LaCo2Ge (P63/mmc)
functional: DFT (r2SCAN)
reflectance (450 nm): 44 %
reflectance (550 nm): 51 %
reflectance (633 nm): 57 %
reflectance (650 nm): 57 %

IrNiRhSc (Pmmm)
functional: DFT (r2SCAN)
reflectance (450 nm): 58 %
reflectance (550 nm): 58 %
reflectance (633 nm): 58 %
reflectance (650 nm): 60 %

MgPd$_3$ (Pmmn)
functional: DFT (r2SCAN)
reflectance (450 nm): 54 %
reflectance (550 nm): 58 %
reflectance (633 nm): 58 %
reflectance (650 nm): 58 %

Au$_2$Dy$_2$In (P4/mbm)
functional: DFT (r2SCAN)
reflectance (450 nm): 49 %
reflectance (550 nm): 46 %
reflectance (633 nm): 65 %
reflectance (650 nm): 66 %

AgGaPd$_6$ (P4/mmm)
functional: DFT (r2SCAN)
reflectance (450 nm): 58 %
reflectance (550 nm): 62 %
reflectance (633 nm): 64 %
reflectance (650 nm): 64 %

Ag$_3$AlPd$_4$ (I4/mmm)
functional: DFT (r2SCAN)
reflectance (450 nm): 55 %
reflectance (550 nm): 60 %
reflectance (633 nm): 60 %
reflectance (650 nm): 60 %

GaIrTa (P-62m)
functional: DFT (r2SCAN)
reflectance (450 nm): 55 %
reflectance (550 nm): 54 %
reflectance (633 nm): 51 %
reflectance (650 nm): 50 %

Ga$_2$MnTa$_6$ (P-62m)
functional: DFT (r2SCAN)
reflectance (450 nm): 52 %
reflectance (550 nm): 55 %
reflectance (633 nm): 56 %
reflectance (650 nm): 56 %

GaIr (C2/m)
functional: DFT (r2SCAN)
reflectance (450 nm): 51 %
reflectance (550 nm): 50 %
reflectance (633 nm): 48 %
reflectance (650 nm): 47 %

Ba2ZnAl4Si3 (P-4m2)
functional: DFT (r2SCAN)
reflectance (450 nm): 54 %
reflectance (550 nm): 55 %
reflectance (633 nm): 57 %
reflectance (650 nm): 57 %

Fe$_3$Zn (Cmmm)
functional: DFT (r2SCAN)
reflectance (450 nm): 52 %
reflectance (550 nm): 59 %
reflectance (633 nm): 61 %
reflectance (650 nm): 61 %

Gd$_2$MgTl (Fm-3m)
functional: DFT (r2SCAN)
reflectance (450 nm): 52 %
reflectance (550 nm): 55 %
reflectance (633 nm): 55 %
reflectance (650 nm): 54 %

Ba$_2$GaZn$_3$ (Fmmm)
functional: DFT (r2SCAN)
reflectance (450 nm): 32 %
reflectance (550 nm): 55 %
reflectance (633 nm): 60 %
reflectance (650 nm): 61 %

AuSeTe (P2/c)
functional: r2SCAN+rVV10
reflectance (450 nm): 54 %
reflectance (550 nm): 65 %
reflectance (633 nm): 65 %
reflectance (650 nm): 64 %

B$_4$Mg$_2$Rh$_5$ (Fmmm)
functional: DFT (r2SCAN)
reflectance (450 nm): 46 %
reflectance (550 nm): 46 %
reflectance (633 nm): 51 %
reflectance (650 nm): 52 %

TiZn7 (R-3m)
functional: DFT (r2SCAN)
reflectance (450 nm): 63 %
reflectance (550 nm): 59 %
reflectance (633 nm): 59 %
reflectance (650 nm): 59 %

Ca2Ni3PdAs4 (P-4m2)
functional: DFT (r2SCAN)
reflectance (450 nm): 31 %
reflectance (550 nm): 48 %
reflectance (633 nm): 61 %
reflectance (650 nm): 62 %

In$_3$Sn (C2/m)
functional: DFT (r2SCAN)
reflectance (450 nm): 88 %
reflectance (550 nm): 88 %
reflectance (633 nm): 88 %
reflectance (650 nm): 87 %

GaPd$_4$TiZn$_2$ (P4/mmm)
functional: DFT (r2SCAN)
reflectance (450 nm): 49 %
reflectance (550 nm): 55 %
reflectance (633 nm): 53 %
reflectance (650 nm): 52 %

BiMgO$_6$Te (P-31c)
functional: DFT (r2SCAN)
reflectance (450 nm): 18 %
reflectance (550 nm): 17 %
reflectance (633 nm): 13 %
reflectance (650 nm): 13 %

Ge$_3$Ir$_6$LaSi (P-6m2)
functional: DFT (r2SCAN)
reflectance (450 nm): 47 %
reflectance (550 nm): 49 %
reflectance (633 nm): 48 %
reflectance (650 nm): 48 %

La2MgAl3 (P63/mmc)
functional: DFT (r2SCAN)
reflectance (450 nm): 63 %
reflectance (550 nm): 65 %
reflectance (633 nm): 61 %
reflectance (650 nm): 61 %

Cu2Zn3Al (Fddd)
functional: DFT (r2SCAN)
reflectance (450 nm): 74 %
reflectance (550 nm): 76 %
reflectance (633 nm): 75 %
reflectance (650 nm): 75 %

InIr$_2$La$_2$ (Immm)
functional: DFT (r2SCAN)
reflectance (450 nm): 48 %
reflectance (550 nm): 44 %
reflectance (633 nm): 47 %
reflectance (650 nm): 48 %